diamond cubic Si (Fd-3m), B on Si's site next to interstitial Mn, charge 0, Cs but nearly C3v symmetry by PBEsol at r2SCAN's lattice -> average B–Si bond length (4 bonds of the defect B, 64-site supercell, single k-point) 2.114 Å